When the (100) surface of La3Fe2B2N3 (I4/mmm) (7.3 Å film) is calculated with GGA-PBEsol, the work function Φ is 2.63 eV. When a (10-10)-oriented surface of Pd2Ga2Al (P-3m1, No. 164) (t_film = 11.0 Å) is calculated with r²SCAN, the work function Φ is 4.67 eV. We ran HSE06 on a (11-20)-oriented surface of Zr2S (P-3m1, No. 164) (t_film = 14.1 Å) and found that its work function Φ is 3.20 eV. We ran r2SCAN+rVV10+SOC on a 2D sheet of Zr2SSeTe2 (Pm, No. 6) (3 layers thick) and found that its work function Φ is 4.95 eV. We ran HSE06 on a (010)-oriented film of Hf2CuGe (around 8 Å in thickness, indices relative to the ordered structure's axes, outermost Cu exchanged for Au) and found that its work function Φ is 4.10 eV. We ran v2-sregTM on a (100)-oriented surface of SnTe3 (P4/nmm, No. 129) (t_film = 11.0 Å) and found that its work function Φ is 4.46 eV. We ran HSE06 on a (110)-oriented surface of Y2CoZn (P4/mmm, No. 123) (t_film = 7.2 Å) (remark: doubtful) and found that its work function Φ is 3.40 eV. When a (010)-oriented surface of Pd5Se (C2/m, No. 12) (t_film = 6.5 Å) is calculated with r²SCAN, the work function Φ is 5.01 eV.